formula	symmetry	method	incompressibility [GPa]
Ba3SiO4	No. 140	r2SCAN	62
YMgCu4	F-43m	r2SCAN	103
GaAlO3	Pna21	r2SCAN	210
SnV2I6	No. 160	r²SCAN+rVV10	18
MgHf5N6	No. 12	r2SCAN	261
GdCd11AsO8S3	No. 1	r2SCAN	66
CaHf4O9	No. 82	r2SCAN	206
Si3C2S2	P-4m2	r²SCAN+rVV10	65
KCrO3F	No. 1	r2SCAN	25
BaNd18Te21	No. 189	r²SCAN+rVV10	43
HgZr(BO3)2	No. 148	r2SCAN	136
NaGeP	No. 186	r²SCAN+rVV10	46
ordered Hf0.25Ti0.75	No. 194	r2SCAN	114
Rb3W2Si2N8	No. 115	r2SCAN	124
BaLa2O4	No. 227	r²SCAN+rVV10	95
CsLi3Ba4Sb3	No. 187	r²SCAN+rVV10	14
MgPt5Si	No. 123	r2SCAN	212
Ta4NiRuC	No. 216	r2SCAN	257
LiInSeS	No. 33	r²SCAN+rVV10	38
Sc3HfCN4	No. 65	r2SCAN	151
Cr2B2P	C2/m	r2SCAN	112
Ti6Mo9CuZnGe4C12	No. 143	r2SCAN	230
TiVC2	No. 194	r2SCAN	281
CsAgHfSe2S	No. 11	r²SCAN+rVV10	37